Computed values

compound  space group  system  functional  remark  close anti-site pair energy [eV]
GeSi7O16  P3121  Ge and Si on each other's sites, charge: 0  DFT (r2SCAN)  -  -0.07
ilmenite-type CoTiO3  -  single Co ↔ Ti site swap, charge: 0  r2SCAN+U  -  1.10
perovskite NaMgH3  -  single Mg ↔ Na site swap, charge: 0  DFT (r2SCAN)  -  1.08
alpha-Cu(NO3)2  -  single N ↔ O site swap, charge: 0  DFT (r2SCAN)  ends as another defect, in which an exchanged atom lies far from the site that it was given  4.23
TeSe  P1  Se and Te on each other's sites, charge: 0  r2SCAN+rVV10  -  0.04
BaZnBi2  I4/mmm  single Bi ↔ Zn site swap, charge: 0  r2SCAN+rVV10  -  2.30
Ba3NiNb2O9  P-3m1  single Nb ↔ Ni site swap, charge: 0  r2SCAN+U  -  1.21
Ba2ZnOsO6  Fm-3m  single Os ↔ Zn site swap, charge: 0  DFT (r2SCAN)  -  2.18
Sc2Hf3N4  P-3m1  single Hf ↔ Sc site swap, charge: 0  DFT (r2SCAN)  -  -0.25
LiTa3O8  P21/c  Li and Ta on each other's sites, charge: 0  DFT (r2SCAN)  -  1.82
Cu2InAlTe4  I-42m  Al and In on each other's sites, charge: 0  r2SCAN+rVV10  -  0.11
Zr6CoGa2  P-62m  single Co ↔ Ga site swap, charge: 0  DFT (r2SCAN)  -  1.09
Zr8ON2  C2/m  N and O on each other's sites, charge: 0  DFT (r2SCAN)  -  0.20
Nb2Pt3  Immm  Nb and Pt on each other's sites, charge: 0  DFT (r2SCAN)  -  1.20
YGaS3  Ama2  single Ga ↔ Y site swap, charge: 0  r2SCAN+rVV10  -  1.25
sillenite Bi12TiO20  -  single Bi ↔ Ti site swap, charge: 0  DFT (r2SCAN)  -  1.49
La5Ni2Al3  Cmcm  single Al ↔ Ni site swap, charge: 0  DFT (r2SCAN)  -  1.02
Ba2Ta15O32  R-3  single Ba ↔ Ta site swap, charge: 0  DFT (r2SCAN)  ends as another defect, in which an exchanged atom lies far from the site that it was given  6.80
Bi7O5F11  C2  single F ↔ O site swap, charge: 0  DFT (r2SCAN)  -  0.44
L12 Ni3Ge  -  single Ge ↔ Ni site swap, charge: 0  DFT (r2SCAN)  -  1.72
LaYPd2Ga2  P-3m1  single La ↔ Y site swap, charge: 0  DFT (r2SCAN)  -  0.16
AlB2-type TaB2  -  single B ↔ Ta site swap, charge: 0  DFT (r2SCAN)  -  8.44
GeSiTe3  P-31m  Ge and Si on each other's sites, charge: 0  r2SCAN+rVV10  -  0.34
sulvanite Cu3NbSe4  P-43m  single Cu ↔ Nb site swap, charge: 0  DFT (r2SCAN)  -  3.07
MnFeGe  P-3m1  Fe and Mn on each other's sites, charge: 0  DFT (r2SCAN)  -  0.33
PrSbTe  P4/nmm  single Sb ↔ Te site swap, charge: 0  r2SCAN+rVV10  -  1.41
Cd3ZnSe4  P-43m  Cd and Zn on each other's sites, charge: 0  r2SCAN+rVV10  -  -0.01
defect chalcopyrite ZnGa2Se4  I-4  Ga and Zn on each other's sites, charge: 0  DFT (r2SCAN)  -  0.33
SrNb8O14  Pbam  Nb and Sr on each other's sites, charge: 0  DFT (r2SCAN)  ends as another defect, in which an exchanged atom lies far from the site that it was given  6.85
ErCo3Si2  Imma  single Co ↔ Si site swap, charge: 0  DFT (r2SCAN)  -  2.87
tetragonal perovskite BaTiO3  -  single Ba ↔ Ti site swap, charge: 0  DFT (r2SCAN)  ends as another defect, in which an exchanged atom lies far from the site that it was given  6.26
CuBS2  I-42d  B and Cu on each other's sites, charge: 0  DFT (r2SCAN)  -  2.48